DFT results

PBEsol on HSE06 geometries run on wurtzite GaN (P63mc), Pd on Ga's site, charge 0, spin 3/2, about C3v symmetry, nucleus: Ga with 4 N at 1.93 to 1.95 Å, 3.21 Å from the atom with the most spin, mean of 6 alike finished: quadrupole coupling eQVzz/h of ⁶⁹Ga = -4.46 MHz, net spin on the atom (in its Voronoi cell) = 0.010 electrons
DD-PBE0 on HSE06 geometries run on beta-gallium sesquioxide (C2/m, #12), W at the Ga position, charge 0, spin 3/2, on the Ga site with 6 O at a mean 2.00 Å, about Cs symmetry, nucleus: Ga with 4 O at 1.83 to 1.87 Å, 3.33 Å from the atom with the most spin finished: quadrupole coupling eQVzz/h of ⁶⁹Ga = 18.8 MHz, net spin on the atom (in its Voronoi cell) = 0.006 electrons